Simulation summary

MnNb2S4 (P-3m1)
functional: r2SCAN+rVV10
largest atomic moment: 3.97 μB
magnetisation: 0.00 T
size of the spin polarisation at Fermi level: 0.00 %
lead of parallel spins over the best other order: -101 meV per magnetic atom

orthorhombic La₂Re₃O₉ (Imma)
functional: hybrid DFT (HSE06)
volume: 13.1 Å³/atom

triclinic HfWO₅ (P1̄)
functional: PET-MAD, harmonic, on a structure that the potential relaxed and DFT didn't
lowest optical phonon at Γ (negative if imaginary) by a learned potential: 21 cm⁻¹
highest phonon at Γ without the LO shift by a learned potential: 1018 cm⁻¹
lowest phonon among the waves that double the cell (negative if imaginary) by a learned potential: 10 cm⁻¹
most imaginary phonon (negative, or 0 if there is none) by a learned potential: 0 cm⁻¹
top of the phonon spectrum by a learned potential: 1034 cm⁻¹
mean phonon frequency by a learned potential: 374 cm⁻¹

La5Al12 (Pmmm)
functional: DFT (r2SCAN)
volume: 24.2 Å³/atom

rhombohedral TiC₆(101̄7) surface (R3̄m)
functional: DFT (r2SCAN)
work function: 4.18 eV

orthorhombic Sc₂ZrTaN₅ (Cmcm)
functional: DFT (r2SCAN)
density: 6.92 g/cm³
energy above competing phases: 36 meV/atom
cohesive energy: 6.86 eV/atom

hexagonal Al₂HfTe₅ (P6̄m2)
functional: r2SCAN+rVV10
net magnetic moment: 0.00 μB/atom

monoclinic Li₂Ti₂NbN₅ (C2/m), nonmagnetic calculation
functional: DFT (r2SCAN)
volume: 9.7 Å³/atom